1. unsupported (111) nanosheet comprising 5 cationic layers of orthorhombic Pca21-Hf0.5Zr0.5O2, polar axis c, Hf and Zr in alternate planes, with 2 × (OH⁻ added on the positive face and H⁺ added on the negative face) per 45 Å² cell: one-shot HSE06 on r2SCAN+rVV10 orbitals and geometries (remark: not checked against measurements) energy of the parent bulk crystal relative to the bulk monoclinic (P21/c) phase 66.1 meV per cation
2. unsupported (001) nanosheet comprising 8 cationic layers of orthorhombic Pca21-HfO2, polar axis c, in-plane lattice relaxed, with areas as cut, bare, faces named by its polarization as cut: LDA on r2SCAN+rVV10 geometries (remark: not checked against measurements) energy of the parent bulk crystal relative to the bulk monoclinic (P21/c) phase 48.6 meV per cation